r2SCAN with HSE06's shift run on amorphous Si5Se62S33 (remark: a learned potential made the glass) finished: index of refraction at 1550 nm = 2.328
r²SCAN run on a-Ge20Sb12Se50Te18 (remark: a learned potential made the glass) finished: static relative permittivity = 16.0
r²SCAN run on amorphous 64.5SiO2–29B2O3–6.5ZrO2 (mol%) (remark: a learned potential made the glass) finished: static relative permittivity = 4.01
r2SCAN+rVV10 run on amorphous 86TiO2–7.5Nb2O5–6.5PbO (mol%) (remark: a learned potential made the glass) finished: mass density ρm = 4.448 g/cm³, Young's modulus of elasticity = 117 GPa, mean cation coordination number = 5.75, average bond distance = 1.991 angstrom, E_form = -3.15 eV/atom
r2SCAN+rVV10 run on amorphous Hf50Mg26Al24 oxynitride with 50% N (remark: a learned potential made the glass) finished: mass density ρm = 7.081 g/cm³, Young's modulus of elasticity = 157 GPa, mean cation coordination number = 5.08, average bond distance = 2.066 angstrom, E_form = -2.40 eV/atom
r²SCAN run on a-Hf0.87Lu0.13O0.774N0.774 (remark: a learned potential made the glass) finished: static relative permittivity = 24.8
r²SCAN run on amorphous Hf84Lu16 oxide (remark: a learned potential made the glass) finished: static relative permittivity = 17.2
r²SCAN run on a-Ge29As21Te42Se8 (remark: a learned potential made the glass) finished: static relative permittivity = 19.8
r2SCAN+D3 run on amorphous As27Sb18Te45.1Se9.9 (remark: a learned potential made the glass) finished: E_form = 0.0368 eV/atom
r2SCAN+rVV10 run on amorphous Hf79Lu21 oxynitride with 50% N (remark: a learned potential made the glass) finished: mass density ρm = 9.933 g/cm³, Young's modulus of elasticity = 147 GPa, mean cation coordination number = 5.75, average bond distance = 2.162 angstrom, E_form = -2.69 eV/atom
r2SCAN+rVV10 run on amorphous 33.6B2O3–22.7Al2O3–43.8SiO2 (mol%) (remark: a learned potential made the glass) finished: mass density ρm = 2.240 g/cm³, Young's modulus of elasticity = 60.1 GPa, mean cation coordination number = 3.66, average bond distance = 1.585 angstrom, E_form = -2.82 eV/atom
r2SCAN with HSE06's shift run on a-Ge15P15Se35Te35 (remark: a learned potential made the glass; this method failed a lab check: Tauc gap, between like materials) finished: theoretical Tauc gap energy ET = 1.03 eV
HSE06 run on a-Ge16S84 (remark: a learned potential made the glass) finished: theoretical band gap excluding tail states = 3.28 eV
r2SCAN+rVV10 run on a-Sb28Ge14Se58 (remark: a learned potential made the glass) finished: mass density ρm = 4.959 g/cm³, Young's modulus of elasticity = 19.6 GPa, mean coordination number = 2.62, average bond distance = 2.562 angstrom, E_form = -0.175 eV/atom
r2SCAN+rVV10 run on a-Si20Ge14Se50S16 (remark: a learned potential made the glass) finished: mass density ρm = 3.246 g/cm³, Young's modulus of elasticity = 14.7 GPa, mean coordination number = 2.66, average bond distance = 2.291 angstrom, E_form = -0.366 eV/atom
r2SCAN with HSE06's shift run on a-H40Si23C22N15 (2.489 g/cc) (remark: a learned potential made the glass; this method failed a lab check: refractive index) finished: index of refraction at 633 nm = 2.208